DFT results

Task: estimate the GGA-PBEsol result for the band of the antisymmetric C-H stretch of CH3 bonded to Si (6 modes per cell) at the reacting site before the step O-SiMe3* + MoO2Cl2 → O-MoO2Cl* + SiMe3Cl (earlier: SiMe3(NMe2) binds at O-H and loses NMe2 as HNMe2) on α-cristobalite SiO2(101) slab bearing 4.9 single silanols (≡Si-OH) per square nanometer of surface (1.6 nm² per periodic cell).
Answer: mean bond distance of the stretching bonds 1.104 Å